- thermal Ir ALD on Ir(111) with (EtCp)Ir(COD) as the precursor, O3 as the first co-reactant and H2 as the second, doses: 10 Pa for 2 s then 100 Pa for 10 s then 100 Pa for 10 s, with 5 s purges, cod: 1,5-cyclooctadiene: a mean-field microkinetic model on optB88-vdW//rev-vdW-DF2 (worse than guessing on published processes) (remark: this model missed its lab check; the model has no sink for the precursor's carbon, so any that stays limits growth; etching; that may be false, as this functional puts deposition too far uphill; the outcome rests on a by-product's vapour pressure, which is very unsure; etching may be this functional's error) net Ir growth per cycle (400 °C) -0.72 atoms/nm²